ZrVB4 [P6/mmm]; AM05; density of states within about 0.2 eV of the Fermi energy 0.314 states/eV per atom
Y3Sb2Se [P-3m1]; DFT-HSE06 (remark: doubtful: the k-mesh, or the interpolation on it, may be too coarse); density of states within about 0.2 eV of the Fermi energy 0.273 states/eV per atom
tetragonal MgSr2Zn [P4/mmm]; DFT-PBEsol; density of states within about 0.2 eV of the Fermi energy 0.715 states/eV per atom; ⟨vF⟩ 4.078 10⁵ m/s; polycrystalline shear modulus in the Voigt-Reuss-Hill approximation 15.91 GPa; polycrystalline Young's modulus (Hill) 39.18 GPa; elastic tensor component C11 40.53 GPa; elastic tensor component C12 15.33 GPa
tetragonal AgNi2Ga [P4/mmm]; mBEEF; density of states within about 0.2 eV of the Fermi energy 0.351 states/eV per atom
tetragonal CuTlTe2 [I-42d]; r²SCAN+SOC; density of states within about 0.2 eV of the Fermi energy 0.087 states/eV per atom
Co3Al2Si [P4/mmm]; DFT-PBEsol; density of states within about 0.2 eV of the Fermi energy 0.490 states/eV per atom; spin polarization around the Fermi energy 24.17 %; polycrystalline shear modulus in the Voigt-Reuss-Hill approximation 106.2 GPa; polycrystalline Young's modulus (Hill) 271.5 GPa; elastic tensor component C11 303.9 GPa; elastic tensor component C12 159.0 GPa
Nb2Au3 [Immm]; DFT-r2SCAN; density of states within about 0.2 eV of the Fermi energy 0.653 states/eV per atom
hcp iridium, (11-20) in-plane biaxial strain of +1.2%; DFT-r2SCAN; density of states within about 0.2 eV of the Fermi energy 1.161 states/eV per atom; ⟨vF⟩ 5.447 10⁵ m/s; strain energy 9.043 meV per atom; average in-plane stress (tensile positive) 8.196 GPa
CaRhCoP2 [I-4m2], +3% shear strain between [110] and [001]; DFT-r2SCAN; density of states within about 0.2 eV of the Fermi energy 0.448 states/eV per atom; spin polarization around the Fermi energy 24.83 %; max. atomic spin moment ms 1.107 μB; strain energy 3.652 meV per atom; stress in shear 2.619 GPa
hexagonal AlAgZn [P-6m2]; DFT-r2SCAN; density of states within about 0.2 eV of the Fermi energy 0.369 states/eV per atom
orthorhombic Cu3Al [Imm2], at the lattice parameters of Ag3Al; DFT-PBEsol; density of states within about 0.2 eV of the Fermi energy 0.361 states/eV per atom; ⟨vF⟩ 8.431 10⁵ m/s
trigonal SrMgCd2Zn2 [P-3m1]; DFT-PBEsol; density of states within about 0.2 eV of the Fermi energy 0.458 states/eV per atom; unscreened plasma energy averaged over polarisation directions 5.628 eV; bare in-plane plasma frequency ωp,ab 6.438 eV; c-axis Drude plasma frequency 3.482 eV; (ρλ)_avg over directions 13.01 10⁻¹⁶ Ω m²; product of resistivity and electron mean free path in the ab plane 10.60 10⁻¹⁶ Ω m²
monoclinic LaGaAl [C2/m]; SG4; density of states within about 0.2 eV of the Fermi energy 0.491 states/eV per atom
WMoIrCo [Pmmm]; DFT-PBEsol; density of states within about 0.2 eV of the Fermi energy 0.556 states/eV per atom; ⟨vF⟩ 5.827 10⁵ m/s
tetragonal LuCo2Ge2 [I4/mmm], -1.5% [001] uniaxial strain; MS-B86bl; density of states within about 0.2 eV of the Fermi energy 0.473 states/eV per atom
hexagonal WCu [P63/mmc]; TM; density of states within about 0.2 eV of the Fermi energy 1.056 states/eV per atom; ⟨vF⟩ 2.987 10⁵ m/s
orthorhombic CoIrGe2 [Pmn21], -1% [010] uniaxial strain; r²SCAN+SOC; density of states within about 0.2 eV of the Fermi energy 0.704 states/eV per atom
tetragonal RuCoNiAl3 [P4mm], +2% (001) biaxial strain, out-of-plane dimension fixed; DFT (LDA); density of states within about 0.2 eV of the Fermi energy 0.416 states/eV per atom; strain energy 12.98 meV per atom; average in-plane stress (tensile positive) 8.396 GPa
LuMo2Si2 [I4/mmm]; OFR2; density of states within about 0.2 eV of the Fermi energy 0.806 states/eV per atom
hexagonal MgPtP [P-6m2], at the lattice parameters of MgNiP; SCAN; density of states within about 0.2 eV of the Fermi energy 0.272 states/eV per atom; ⟨vF⟩ 10.12 10⁵ m/s
orthorhombic TaW5 [Cmmm]; DFT-r2SCAN; density of states within about 0.2 eV of the Fermi energy 0.341 states/eV per atom
Y3Zn2Ga [P-3m1]; DFT-HSE06; density of states within about 0.2 eV of the Fermi energy 0.590 states/eV per atom
Cd5SSe2Te2 [R3m]; TASK; density of states within about 0.2 eV of the Fermi energy 0.114 states/eV per atom
hexagonal molybdenum monophosphide, (11-20) in-plane biaxial strain of -2%; DFT-PBEsol; density of states within about 0.2 eV of the Fermi energy 0.397 states/eV per atom; ⟨vF⟩ 6.143 10⁵ m/s; unscreened plasma energy averaged over polarisation directions 5.600 eV; (ρλ)_avg over directions 10.73 10⁻¹⁶ Ω m²; strain energy 17.16 meV per atom; average in-plane stress (tensile positive) -9.852 GPa
In4BP4Bi [Imm2]; DFT (LDA); density of states within about 0.2 eV of the Fermi energy 0.123 states/eV per atom
Ba3GeN [Pm-3m]; LAK; density of states within about 0.2 eV of the Fermi energy 1.466 states/eV per atom
HfVP [P-62m]; DFT-HSE06; density of states within about 0.2 eV of the Fermi energy 0.194 states/eV per atom; spin polarization around the Fermi energy -50.38 %; max. atomic spin moment ms 1.538 μB
tetragonal Sc4IrAu [P4/mmm]; DFT-PBEsol; density of states within about 0.2 eV of the Fermi energy 1.385 states/eV per atom; spin polarization around the Fermi energy 23.05 %; max. atomic spin moment ms 0.234 μB
cubic RhRuAl2 [Fm-3m]; DFT-PBEsol; density of states within about 0.2 eV of the Fermi energy 0.294 states/eV per atom; ⟨vF⟩ 7.880 10⁵ m/s; polycrystalline shear modulus in the Voigt-Reuss-Hill approximation 129.2 GPa; polycrystalline Young's modulus (Hill) 323.7 GPa; elastic tensor component C11 392.2 GPa; elastic tensor component C12 131.5 GPa
tetragonal BaCa4Cd [P4/mmm], (001) in-plane biaxial strain of -1.5%; DFT-r2SCAN; density of states within about 0.2 eV of the Fermi energy 1.163 states/eV per atom; average in-plane stress (tensile positive) -0.321 GPa
hexagonal SrCd2Ag3 [P6/mmm]; TM; density of states within about 0.2 eV of the Fermi energy 0.323 states/eV per atom
Sn3Ge5 [Pmm2]; DFT-r2SCAN; density of states within about 0.2 eV of the Fermi energy 0.048 states/eV per atom